Relaxed structures from a DFT study of the reaction S-S + NH3 → S-NH2 + H-S of one molecule with one S-S bond in amorphous GeS2

They can include metastable forms, forms that only their symmetry keeps from distorting, and reference structures, such as a clean host or a free molecule. Many lattices were held, and may come from another functional. Learned potentials proposed many of the starting structures, and made any amorphous part.

A cell of the film after the reaction (34 Ge, 3 H, 1 N and 68 S atoms), relaxed in r2SCAN+rVV10:
106
Lattice="13.7177 0.3392 -0.3942 0.3244 13.7285 0.0822 -0.3886 0.0841 14.7193" pbc="T T T"
S 12.698 10.068 0.049
S 13.029 2.496 0.145
Ge 4.384 10.105 0.054
S 10.003 8.043 0.219
S 2.227 10.545 0.346
Ge 5.043 7.378 0.516
S 2.994 6.473 0.743
S 6.928 6.256 0.779
S 10.279 4.491 0.876
Ge 8.633 13.182 0.922
Ge 8.633 3.047 1.221
S 13.066 6.649 1.292
S 9.365 11.184 1.348
S 2.463 0.285 1.426
S 9.913 1.045 1.364
Ge 11.877 8.566 1.396
S 4.483 3.304 1.46
S 6.46 0.416 1.642
S 5.271 9.133 1.865
S 13.19 13.009 2.123
Ge 0.408 1.007 2.295
Ge 3.445 5.05 2.36
S 11.176 3.945 2.63
S 7.644 3.637 3.119
Ge 11.547 13.821 3.257
S 1.624 4.278 3.4
S 9.308 6.837 3.418
S 11.832 9.284 3.514
Ge 0.431 6.146 3.639
S 4.928 6.006 3.743
Ge 6.386 0.242 3.852
Ge 9.46 4.687 3.921
S 1.653 7.958 4.117
S 4.546 1.426 4.208
S 6.207 11.833 4.217
S 10.413 12.145 4.173
S 11.744 1.77 4.561
Ge 11.095 7.478 4.598
S 12.775 6.04 4.96
Ge 3.61 7.335 5.012
S 8.017 1.075 5.133
S 4.093 9.577 5.227
S 0.18 12.223 5.964
Ge 9.427 13.012 5.968
S 9.698 4.346 6.111
Ge 12.35 0.49 6.292
S 6.864 6.836 6.283
Ge 4.665 1.719 6.402
Ge 6.247 11.807 6.427
S 10.302 8.004 6.619
S 2.538 2.252 6.733
S 6.149 3.406 6.761
S 3.359 6.215 6.927
Ge 8.906 6.278 6.98
S 4.906 10.073 7.06
S 8.354 11.382 7.051
Ge 5.429 5.447 7.337
S 10.855 13.649 7.521
S 5.86 13.715 7.632
S 1.232 9.296 7.798
S 13.336 1.696 7.882
Ge 0.881 11.487 7.934
Ge 1.817 0.932 8.387
S 2.772 12.541 8.48
S 10.414 3.08 9.098
S 13.522 4.953 9.106
S 9.096 6.243 9.197
S 13.141 11.83 9.24
S 5.393 5.825 9.538
S 12.357 8.451 9.875
Ge 0.343 9.475 9.866
S 2.728 2.06 10.066
Ge 7.407 5.166 10.226
S 7.162 2.946 10.38
Ge 12.066 3.833 10.384
S 9.443 13.647 10.459
Ge 9.218 2.128 10.707
Ge 13.202 6.525 10.661
S 12.963 1.949 11.182
H 2.45 8.537 11.198
S 1.998 9.805 11.293
S 11.596 5.481 11.826
Ge 2.327 1.423 12.184
S 7.87 6.126 12.21
S 9.543 10.62 12.261
S 1.232 6.585 12.358
Ge 9.771 12.827 12.507
S 1.639 13.204 12.591
S 9.874 2.737 12.736
S 4.488 5.056 12.762
S 4.363 1.483 13.131
Ge 11.803 1.652 13.088
Ge 11.21 8.918 13.081
H 0.833 8.657 13.234
S 1.519 3.22 13.255
N 0.395 7.733 13.312
S 4.438 8.548 13.31
S 11.753 13.174 13.413
S 7.878 13.533 13.479
Ge 6.498 5.12 13.641
Ge 3.598 3.393 13.99
S 6.947 2.988 14.157
S 4.733 12.16 14.203
H 0.373 7.435 14.288
Ge 8.136 9.992 14.272
Ge 2.557 12.7 14.579

A cell of the film after the gas was taken out (34 Ge and 68 S atoms), relaxed in r2SCAN+rVV10:
102
Lattice="13.7177 0.3392 -0.3942 0.3244 13.7285 0.0822 -0.3886 0.0841 14.7193" pbc="T T T"
S 12.765 10.153 0.01
S 10.064 8.148 0.104
S 13.099 2.595 0.164
Ge 5.006 7.482 0.418
S 2.949 6.576 0.637
S 6.906 6.383 0.742
S 10.326 4.568 0.87
Ge 8.697 13.288 0.913
Ge 8.655 3.147 1.199
S 2.507 0.296 1.345
S 13.076 6.725 1.265
Ge 11.92 8.647 1.335
S 9.428 11.285 1.328
S 9.954 1.148 1.389
S 4.465 3.434 1.429
S 6.505 0.502 1.609
S 5.179 9.266 1.735
S 13.242 13.091 2.135
Ge 0.502 1.065 2.275
Ge 3.424 5.203 2.292
S 11.197 4.021 2.636
S 7.65 3.74 3.087
S 9.317 6.923 3.333
Ge 11.615 13.91 3.282
S 1.64 4.41 3.384
S 11.822 9.39 3.44
Ge 0.43 6.266 3.617
S 4.92 6.158 3.663
Ge 6.45 0.347 3.822
Ge 9.466 4.786 3.89
S 4.599 1.522 4.149
S 1.652 8.084 4.077
S 6.28 11.934 4.179
S 10.477 12.236 4.195
Ge 11.081 7.591 4.528
S 11.824 1.851 4.592
S 12.772 6.181 4.944
Ge 3.611 7.455 4.964
S 8.084 1.184 5.103
S 4.137 9.689 5.16
Ge 9.474 13.12 5.974
S 9.708 4.474 6.082
S 0.22 12.278 6.067
S 6.852 6.939 6.231
Ge 12.4 0.571 6.338
Ge 4.68 1.818 6.341
Ge 6.284 11.913 6.387
S 10.229 8.162 6.51
S 2.535 2.306 6.643
S 6.146 3.51 6.724
S 3.36 6.329 6.878
Ge 8.896 6.404 6.929
S 4.94 10.179 7.003
S 8.38 11.501 7.054
Ge 5.425 5.554 7.294
S 10.901 13.715 7.55
S 5.906 13.833 7.573
S 1.414 9.413 7.733
S 13.385 1.758 7.944
Ge 1.004 11.575 8.026
Ge 1.878 1.058 8.373
S 2.875 12.675 8.515
S 10.477 3.229 9.106
S 9.098 6.373 9.146
S 13.378 11.757 9.412
S 5.403 5.919 9.498
S 12.165 8.414 9.509
S -0.098 4.729 9.59
Ge 0.288 9.268 9.667
S 2.791 2.253 9.997
Ge 7.424 5.274 10.183
S 7.216 3.05 10.34
Ge 12.13 3.938 10.415
S 9.523 13.775 10.457
Ge 13.075 6.698 10.626
Ge 9.277 2.259 10.703
S 1.917 8.284 10.839
S 12.989 2.045 11.201
S 11.627 5.572 11.878
Ge 2.382 1.607 12.11
S 7.898 6.234 12.165
S 9.584 10.742 12.241
S 0.925 7.273 12.323
S 1.73 13.364 12.438
Ge 9.833 12.95 12.504
S 9.911 2.849 12.749
S 4.519 5.18 12.709
Ge 11.254 9.071 13.039
S 4.389 1.632 13.106
Ge 11.841 1.764 13.116
S 1.548 3.395 13.192
S 4.482 8.602 13.176
S 11.8 13.286 13.442
S 7.938 13.645 13.47
Ge 6.522 5.244 13.607
Ge 3.618 3.543 13.958
S 6.97 3.108 14.132
S 4.781 12.256 14.098
Ge 8.165 10.12 14.251
Ge 2.597 12.792 14.425
Ge 3.994 10.275 14.573
S 1.821 10.709 14.693

A cell of the film with the gas or its products, at a minimum along the reaction's path (34 Ge, 3 H, 1 N and 68 S atoms), relaxed in r2SCAN+rVV10:
106
Lattice="14.2272 -0.506 -0.2694 -0.4962 14.2241 -0.0402 -0.2698 -0.0432 13.937" pbc="T T T"
S 0.396 8.797 0.01
Ge 10.468 9.112 -0.015
Ge 9.82 1.494 0.171
S 3.065 6.797 0.174
Ge 12.807 3.142 0.292
Ge 6.765 1.47 0.49
Ge 2.549 8.944 0.544
S 13.638 1.125 0.853
S 8.682 10 0.91
S 4.66 1.584 1.138
S -0.197 5.426 1.229
S 8.628 6.245 1.343
S 10.916 3.132 1.456
S 11.838 8.415 1.628
Ge 10.958 5.943 1.722
S 5.808 8.15 1.742
S 5.688 11.93 1.801
S 8.295 1.085 1.955
S 5.55 5.017 2.14
Ge 8.028 8.187 2.1
S 2.26 3.265 2.514
H 1.185 13.596 2.461
S 2.796 9.678 2.644
Ge 4.473 3.185 2.688
Ge 4.994 9.961 2.667
H 1.998 0.986 2.828
N 2.086 0.028 3.167
S -0.013 11.216 3.323
H 2.57 14.021 3.283
Ge 12.246 9.816 3.414
S 10.571 11.244 3.663
S 13.515 3.533 3.91
S 1.857 6.603 3.897
Ge 6.075 12.343 3.936
S 11.986 0.29 4.019
S 11.269 5.851 4.038
Ge 1.471 4.431 4.246
S 8.162 12.994 4.184
Ge 6.081 4.99 4.329
S 8.492 8.471 4.253
S 8.218 4.652 4.718
S 4.765 13.978 4.669
S 5.236 2.97 4.76
S 5.56 10.356 4.789
Ge 9.409 6.541 4.913
S 0.311 13.765 5.059
Ge 13.19 1.744 5.21
S 12.697 8.658 5.22
Ge 11.363 12.644 5.223
S 5.274 6.703 5.52
Ge 0.306 10.575 5.585
Ge 3.074 6.381 5.752
S 0.953 1.323 6.089
S 8.294 1.482 6.33
S 2.39 4.306 6.276
S 13.29 12.146 6.259
Ge 8.16 13.494 6.338
S 11.678 2.324 6.737
Ge 4.825 13.488 6.842
S 3.051 12.168 6.95
S 9.495 7.304 7.044
S 13.088 5.832 7.103
S 10.133 12.839 7.099
S 2.454 7.992 7.178
S 6.644 12.366 7.499
S 6.916 4.181 7.909
S 5.017 1.066 8.132
Ge 7.079 1.97 8.104
Ge 12.532 3.888 8.058
Ge 11.254 6.548 8.167
S 5.738 8.396 8.502
Ge 3.749 7.53 8.93
S 0.774 10.768 9.118
Ge 2.556 12.114 9.104
S 3.684 5.327 9.185
S 10.797 4.623 9.251
S -0.035 3.333 9.378
S 12.057 8.149 9.552
S 8.698 9.148 9.649
Ge 5.752 4.709 9.737
S 1.715 14.071 9.756
S 8.31 1.409 9.901
S 4.427 11.676 10.249
Ge 6.87 8.117 10.395
S 2.73 8.335 10.733
S 5.023 2.94 10.9
Ge 10.422 8.664 10.976
S 7.002 5.979 11.086
S 0.245 11.02 11.089
S 13.299 -0.192 11.251
Ge 0.4 13.248 11.345
Ge 6.851 1.837 11.493
Ge -0.189 4.026 11.467
S 0.159 6.209 11.47
Ge 4.094 9.878 11.513
S 12.016 3.096 12.068
S 6.105 9.222 12.166
S 11.048 10.37 12.318
S 1.431 2.995 12.582
S 9.839 7.26 12.612
S 6.288 0.036 12.661
Ge 0.267 1.17 13.209
S 7.644 3.061 13.238
S 3.245 10.618 13.425
S 1.183 13.687 13.413
Ge 0.605 6.6 13.603

A cell of the film with the gas or its products, at a minimum along the reaction's path (34 Ge, 3 H, 1 N and 68 S atoms), relaxed in r2SCAN+rVV10:
106
Lattice="14.2272 -0.506 -0.2694 -0.4962 14.2241 -0.0402 -0.2698 -0.0432 13.937" pbc="T T T"
Ge 10.285 9.296 -0.073
S 2.92 6.759 0.106
S 0.259 8.804 0.072
Ge 9.848 1.454 0.378
Ge 12.714 3.156 0.378
Ge 2.416 8.885 0.522
Ge 6.792 1.468 0.577
S 13.574 1.127 0.831
S 8.492 10.125 0.906
S 4.675 1.584 1.168
S -0.162 5.337 1.316
S 8.599 6.366 1.303
S 11.692 8.566 1.491
S 10.886 3.15 1.625
H 2.69 12.878 1.645
Ge 10.94 6.124 1.742
S 5.668 8.141 1.751
S 5.575 11.895 1.91
S 8.246 1.038 2.107
Ge 7.904 8.271 2.067
S 5.287 4.98 2.278
S -0.41 12.003 2.352
H 1.716 13.894 2.495
N 2.365 13.111 2.583
S 2.657 9.477 2.701
Ge 4.86 9.924 2.732
Ge 4.441 3.027 2.868
S 2.239 2.661 3.001
Ge 12.56 10.018 3.105
H 3.17 13.442 3.115
S 2.023 6.27 3.883
Ge 1.193 11.376 3.923
S 12.03 0.26 4.116
S 13.506 3.541 4.096
S 11.298 6.252 4.06
S 10.747 10.895 4.08
Ge 6.059 12.24 4.05
S 8.278 8.556 4.231
S 8.209 12.662 4.261
Ge 6.097 4.951 4.381
Ge 1.496 4.18 4.458
S -0.281 9.373 4.527
S 8.283 4.749 4.621
S 4.869 13.928 4.848
S 5.413 2.882 4.859
Ge 9.35 6.708 4.889
S 5.374 10.279 4.865
Ge 11.54 12.589 5.275
Ge 12.928 1.845 5.433
S 0.944 -0.005 5.639
S 5.313 6.6 5.666
Ge 3.115 6.226 5.823
S 13.608 12.138 6.074
S 8.284 1.265 6.361
Ge 8.263 13.296 6.391
S 2.42 4.205 6.49
S 11.288 2.637 6.708
S 0.473 1.562 6.858
S 9.356 7.507 7.012
S 3.144 11.973 7.043
Ge 4.916 13.311 6.99
S 2.382 7.886 7.148
S 12.916 6.03 7.152
S 10.294 12.81 7.161
S 6.755 12.174 7.591
S 6.92 4.007 7.839
Ge 12.257 4.102 8.074
Ge 7.147 1.816 8.178
Ge 11.09 6.783 8.194
S 5.115 0.851 8.337
S 5.592 8.544 8.5
Ge 3.674 7.542 8.924
S 13.864 2.953 9.112
Ge 2.496 12.089 9.148
S 0.679 10.796 9.174
S 10.599 4.893 9.328
S 3.761 5.341 9.262
S 11.897 8.418 9.522
S 8.503 9.433 9.637
S 1.641 14.096 9.625
Ge 5.856 4.702 9.68
S 8.429 1.426 9.988
Ge 6.796 8.186 10.332
S 4.282 11.748 10.457
S 2.574 8.361 10.683
S 7.257 6.032 10.805
Ge 10.247 8.922 10.927
S 5.15 2.992 10.951
S 0.173 11.129 11.133
S 13.223 -0.104 11.2
Ge 13.779 3.632 11.212
Ge 0.34 13.369 11.271
S -0.141 6.325 11.526
Ge 3.976 9.83 11.539
Ge 6.956 1.862 11.577
S 11.812 3.169 12.176
S 5.928 9.023 12.201
S 10.841 10.612 12.291
S 1.254 3.144 12.503
S 9.671 7.469 12.52
S 6.347 0.058 12.722
Ge 0.183 1.278 13.157
S 1.198 13.877 13.283
S 7.727 3.046 13.357
S 3.155 10.558 13.482
Ge 0.431 6.6 13.645

A cell of the film after the reaction (34 Ge, 3 H, 1 N and 68 S atoms), relaxed in r2SCAN+rVV10:
106
Lattice="14.2272 -0.506 -0.2694 -0.4962 14.2241 -0.0402 -0.2698 -0.0432 13.937" pbc="T T T"
Ge 10.509 9.212 -0.058
S 3.094 6.761 0.093
S 0.44 8.815 0.071
Ge 9.898 1.554 0.24
Ge 12.805 3.241 0.299
Ge 6.846 1.43 0.501
Ge 2.614 8.897 0.533
S 13.558 1.188 0.836
S 8.722 10.084 0.912
S 4.741 1.541 1.138
S -0.065 5.388 1.275
S 8.754 6.293 1.354
S 12.737 12.041 1.352
S 10.924 3.309 1.461
S 11.83 8.613 1.647
Ge 11.093 6.116 1.745
S 5.888 8.128 1.685
S 5.647 11.879 1.81
S 8.357 1.095 1.997
Ge 8.097 8.236 2.067
Ge 0.773 11.983 2.106
S 5.498 4.998 2.165
S 2.324 2.922 2.694
Ge 4.545 3.097 2.735
S 2.87 9.453 2.68
Ge 5.038 9.887 2.677
H 0.912 0.37 2.891
Ge 12.324 10.521 2.874
H 2.49 0.018 3.312
N 1.023 13.919 3.33
S 1.961 6.39 3.871
S 0.089 10.614 3.943
Ge 6.048 12.298 3.942
S 13.561 3.396 3.992
S 11.429 6.144 4.063
S 12.04 0.029 4.238
S 8.173 12.823 4.198
Ge 1.539 4.243 4.313
Ge 6.184 4.96 4.314
S 8.394 8.466 4.257
S 10.772 10.768 4.449
S 4.653 13.892 4.631
S 8.351 4.685 4.657
S 5.423 2.91 4.761
S 5.539 10.306 4.803
Ge 9.479 6.615 4.887
S 0.528 13.663 4.972
Ge 13.247 1.591 5.282
S 5.345 6.634 5.54
Ge 11.448 12.516 5.659
Ge 3.15 6.262 5.756
S 1.088 1.214 6.008
H 13.566 11.026 6.244
S 8.255 1.423 6.278
S 2.486 4.195 6.335
Ge 8.108 13.44 6.322
S 11.744 2.232 6.8
Ge 4.751 13.45 6.814
S 9.551 7.369 7.021
S 2.995 12.121 7.03
S 13.105 5.837 7.089
S 2.493 7.901 7.143
S 13.091 11.988 7.064
S 9.973 12.83 7.32
S 6.562 12.326 7.464
S 6.95 4.122 7.89
Ge 12.552 3.891 8.041
S 4.988 1.041 8.103
Ge 7.068 1.91 8.074
Ge 11.275 6.561 8.159
S 5.762 8.39 8.487
Ge 3.786 7.5 8.91
S 10.801 4.622 9.213
S 3.745 5.299 9.22
Ge 2.618 12.123 9.205
S 0.85 10.768 9.252
S 0.009 3.407 9.393
S 12.074 8.161 9.54
S 8.697 9.203 9.623
Ge 5.819 4.676 9.734
S 1.789 14.093 9.833
S 8.319 1.325 9.856
S 4.507 11.674 10.312
Ge 6.915 8.098 10.365
S 2.768 8.323 10.707
S 5.09 2.911 10.91
Ge 10.429 8.721 10.94
S 7.134 5.952 11.015
S 13.301 -0.132 11.248
S 0.22 11.085 11.175
Ge 0.407 13.315 11.381
Ge 6.914 1.787 11.489
Ge -0.203 4.107 11.47
S 0.096 6.295 11.501
Ge 4.148 9.839 11.518
S 12.002 3.186 12.077
S 6.136 9.131 12.176
S 11.07 10.442 12.244
S 1.408 3.079 12.599
S 9.851 7.342 12.598
S 6.378 -0.01 12.677
Ge 0.233 1.263 13.21
S 7.709 3.026 13.231
S 3.277 10.589 13.421
S 1.195 13.826 13.437
Ge 0.616 6.618 13.625

A cell of the film after the gas was taken out (34 Ge and 68 S atoms), relaxed in r2SCAN+rVV10:
102
Lattice="14.2272 -0.506 -0.2694 -0.4962 14.2241 -0.0402 -0.2698 -0.0432 13.937" pbc="T T T"
Ge 10.295 9.319 -0.113
S 2.983 6.686 0.049
S 0.324 8.74 0.015
Ge 9.863 1.5 0.361
Ge 12.749 3.145 0.383
Ge 2.48 8.811 0.469
Ge 6.804 1.435 0.56
S 13.584 1.126 0.891
S 8.509 10.111 0.904
S 4.695 1.5 1.179
S -0.101 5.308 1.302
S 8.665 6.346 1.292
S 11.769 8.611 1.404
S 10.906 3.212 1.609
Ge 11.004 6.109 1.72
S 5.728 8.072 1.753
S 5.49 11.834 1.886
S 8.279 1.052 2.085
Ge 7.958 8.245 2.068
S 5.315 4.908 2.262
S -0.164 12.02 2.361
S 2.692 9.341 2.663
Ge 4.878 9.844 2.728
Ge 4.472 2.954 2.87
Ge 12.612 10.112 2.943
S 2.27 2.586 3.021
S 10.782 11.004 3.847
S 2.09 6.216 3.857
S 11.354 6.257 4.036
Ge 5.982 12.204 4.016
S 12.019 0.306 4.09
S 13.551 3.552 4.111
Ge 1.202 11.121 4.055
S 8.35 8.543 4.226
S 8.145 12.621 4.194
Ge 1.546 4.133 4.448
Ge 6.145 4.891 4.357
S -0.324 9.393 4.486
S 8.339 4.72 4.588
S 5.48 2.819 4.845
S 4.731 13.847 4.792
Ge 9.398 6.681 4.878
S 5.375 10.222 4.856
Ge 11.543 12.608 5.188
Ge 12.949 1.854 5.427
S 0.945 0.007 5.55
S 5.375 6.546 5.646
Ge 3.178 6.175 5.8
S 13.619 12.134 5.971
S 8.295 1.207 6.318
Ge 8.242 13.232 6.325
S 2.475 4.162 6.478
S 11.304 2.628 6.704
S 0.49 1.528 6.832
Ge 4.896 13.3 6.945
S 9.409 7.475 7.004
S 2.431 7.84 7.108
S 3.11 11.988 7.084
S 10.28 12.705 7.067
S 12.962 5.984 7.177
S 6.729 12.138 7.539
S 6.97 3.965 7.801
Ge 7.176 1.772 8.144
Ge 12.285 4.059 8.097
Ge 11.131 6.747 8.204
S 5.135 0.836 8.307
S 5.632 8.5 8.468
Ge 3.712 7.506 8.894
S 13.871 2.864 9.115
S 0.707 10.827 9.221
Ge 2.549 12.084 9.212
S 10.633 4.865 9.348
S 3.808 5.309 9.252
S 11.935 8.393 9.522
Ge 5.907 4.663 9.64
S 8.525 9.404 9.599
S 1.745 14.084 9.784
S 8.457 1.383 9.958
Ge 6.838 8.132 10.294
S 4.379 11.674 10.44
S 2.598 8.34 10.633
S 7.335 5.983 10.743
S 5.185 2.956 10.909
Ge 10.268 8.919 10.897
Ge 13.827 3.55 11.214
S 0.212 11.095 11.193
S 13.282 -0.159 11.278
Ge 0.41 13.325 11.395
Ge 6.987 1.827 11.549
S -0.084 6.242 11.491
Ge 4.029 9.766 11.52
S 11.853 3.124 12.179
S 5.961 8.912 12.181
S 10.821 10.638 12.242
S 1.297 3.082 12.533
S 9.7 7.475 12.502
S 6.377 0.029 12.7
Ge 0.224 1.231 13.243
S 7.725 3.032 13.333
S 1.213 13.818 13.431
S 3.209 10.499 13.457
Ge 0.492 6.534 13.604

A cell of the film after the reaction (34 Ge, 3 H, 1 N and 68 S atoms), relaxed in r2SCAN+rVV10:
106
Lattice="14.9965 0.2922 0.1177 0.3114 13.8391 -0.1146 0.1406 -0.1104 13.7035" pbc="T T T"
S 12.111 0.397 0.339
Ge 11.599 5.285 0.435
S 3.257 3.616 0.529
Ge 1.617 1.657 0.617
S 1.558 10.013 0.738
S 12.588 10.495 0.657
S 6.142 5.526 0.942
S 8.65 1.818 1.018
S 9.513 5.449 1.165
S 3.039 13.842 1.258
Ge 14.871 4.871 1.548
Ge 12.562 12.496 1.581
H 9.99 9.227 1.745
Ge 10.567 0.997 1.826
S 14.934 2.678 1.974
Ge 4.757 4.257 2.14
S 12.907 5.598 2.234
S 4.881 8.841 2.197
Ge 9.267 3.542 2.291
S 8.399 10.748 2.358
N 9.61 9.623 2.603
S 14.545 12.615 2.604
S 1.399 5.596 2.699
Ge 5.859 6.932 2.68
H 8.512 7.02 2.705
S 5.127 2.173 2.797
S 10.803 12.929 2.862
S 14.251 8.826 2.995
S 5.559 12.15 2.956
S 11.14 2.705 3.135
H 10.334 9.933 3.249
Ge 6.447 10.073 3.266
S 7.753 7.5 3.718
S 7.924 4.21 3.906
S 4.476 5.614 3.866
Ge 14.346 10.856 3.958
Ge 0.306 6.984 4.079
Ge 6.644 2.475 4.409
S 7.728 0.567 4.605
Ge 6.378 12.931 4.852
S 12.389 11.096 4.991
S 1.084 11.057 5.092
S 12.087 7.269 5.307
S 2.006 7.576 5.39
S 6.172 9.831 5.515
S 13.826 6.283 5.613
S 7.469 11.344 5.99
S 4.568 13.636 5.958
S 5.845 3.256 6.35
Ge 12.383 9.285 6.293
S 1.298 1.315 6.364
Ge 1.074 9.3 6.437
S 9.419 2.98 6.591
S 12.827 2.49 6.695
S 10.392 9.844 7.141
S 2.816 4.486 7.337
S 9.246 6.349 7.633
Ge 7.497 2.559 7.671
S 14.149 9.219 7.681
S 2.607 10.11 7.8
Ge 14.521 1.583 7.855
Ge 11.014 2.267 7.956
Ge 5.358 13.862 8.028
Ge 2.212 2.456 8.057
S 14.407 13.272 8.2
S 7.242 0.439 8.277
S 10.451 0.224 8.57
Ge 9.816 8.289 8.604
S 4.618 7.176 9.011
Ge 3.037 5.615 9.238
S 5.303 11.956 9.186
S 3.827 1.502 9.282
S 0.386 2.559 9.347
Ge 9.186 5.042 9.434
Ge 2.901 8.564 9.371
S 7.901 8.931 9.511
S 7.383 3.749 9.561
S 11.148 3.866 9.61
S 1.305 6.999 9.563
Ge 12.618 13.482 9.574
S 11.587 7.937 9.897
S 12.365 11.455 10.337
Ge 14.769 11.199 10.378
S 12.873 1.386 10.901
S 3.3 4.146 10.898
S 8.623 12.363 10.885
S 3.066 9.945 11.103
Ge 6.369 12.459 11.141
Ge 8.231 10.216 11.319
S 8.963 5.878 11.495
Ge 10.836 2.331 11.642
Ge 10.487 7.49 11.756
S 14.856 8.897 12.063
S 1.733 1.309 12.196
S 6.212 10.45 12.185
S 5.313 0.34 12.34
S 15.055 12.517 12.368
Ge 2.03 8.698 12.614
Ge 3.415 13.195 12.58
Ge 2.531 5.077 12.779
S 9.601 9.257 12.776
S 0.333 4.922 12.94
S 12.414 3.443 13.022
S 3.477 7.049 13.091
S 12.13 7.137 13.182
Ge 14.774 10.678 13.493

A cell of the film with the gas or its products, at a minimum along the reaction's path (34 Ge, 3 H, 1 N and 68 S atoms), relaxed in r2SCAN+rVV10:
106
Lattice="14.9965 0.2922 0.1177 0.3114 13.8391 -0.1146 0.1406 -0.1104 13.7035" pbc="T T T"
Ge 11.699 5.304 0.236
S 3.355 3.777 0.293
S 12.553 10.454 0.372
Ge 1.795 1.763 0.455
S 1.555 10.05 0.521
S 6.242 5.668 0.634
S 8.544 2.005 0.77
S 9.665 5.578 1.047
S 2.959 0.132 1.186
Ge 12.339 12.443 1.281
Ge 14.971 4.933 1.41
Ge 10.36 0.964 1.553
S 0.107 2.446 1.706
Ge 4.855 4.461 1.886
S 5.04 9.015 1.9
Ge 9.325 3.645 2.076
S 12.971 5.571 2.071
S 14.297 12.704 2.348
Ge 6.061 7.101 2.375
S 10.458 12.8 2.426
S 5.183 2.394 2.641
S 1.469 5.712 2.554
S 6.128 12.37 2.57
S 8.444 9.41 2.708
S 14.228 8.902 2.785
S 11.082 2.581 2.917
Ge 6.416 10.255 3.146
S 7.956 7.578 3.501
S 4.644 5.856 3.596
S 8.032 4.425 3.701
Ge 14.243 10.949 3.725
Ge 0.328 7.107 3.891
Ge 6.707 2.737 4.238
S 7.877 0.86 4.415
Ge 6.608 13.154 4.616
S 1.011 11.204 4.803
S 12.299 11.169 4.763
S 12.107 7.347 5.116
S 2.022 7.753 5.181
S 13.862 6.396 5.437
S 6.092 10.129 5.367
S 4.712 13.765 5.62
S 7.574 11.5 5.763
S 1.361 1.358 6.084
Ge 12.355 9.381 6.083
S 5.915 3.45 6.197
Ge 1.066 9.482 6.2
S 9.495 3.129 6.428
S 12.918 2.636 6.541
S 10.366 9.904 6.964
S 2.603 4.595 7.1
S 14.144 9.366 7.448
Ge 7.567 2.688 7.492
S 9.34 6.385 7.48
S 2.62 10.322 7.527
Ge 14.585 1.532 7.579
Ge 5.141 0.127 7.848
Ge 11.086 2.352 7.77
Ge 2.253 2.495 7.8
S 14.37 13.248 7.844
S 7.33 0.54 8.011
S 10.5 0.302 8.332
Ge 9.82 8.351 8.435
S 4.576 7.269 8.692
S 4.016 1.706 8.937
S 5.358 12.06 8.891
Ge 2.914 5.783 8.968
H 13.647 6.166 9.007
Ge 2.929 8.742 9.079
S 0.517 2.282 9.187
Ge 9.244 5.094 9.294
S 1.273 7.262 9.291
S 7.894 8.938 9.346
Ge 12.667 13.518 9.317
S 7.435 3.809 9.414
H 14.265 4.685 9.372
S 11.187 3.9 9.468
N 14.219 5.655 9.679
S 11.586 8.091 9.75
S 12.411 11.512 10.122
Ge 14.828 11.277 10.201
S 3.201 4.283 10.608
H 13.715 5.667 10.566
S 8.706 12.374 10.597
S 12.955 1.405 10.659
S 3.122 10.104 10.847
Ge 6.456 12.536 10.849
Ge 8.275 10.248 11.122
S 9.021 5.927 11.352
Ge 10.927 2.322 11.468
Ge 10.528 7.554 11.613
S 14.878 9.035 11.793
S 5.429 0.442 12.033
S 1.857 1.39 12.036
S 6.251 10.569 11.958
S 15.054 12.603 12.204
Ge 2.061 8.846 12.331
Ge 3.558 13.291 12.394
Ge 2.556 5.205 12.537
S 9.581 9.289 12.642
S 12.506 3.444 12.84
S 0.375 5.026 12.808
S 3.515 7.182 12.76
S 12.262 7.123 12.907
Ge 14.761 10.755 13.305
S 12.054 0.262 13.77
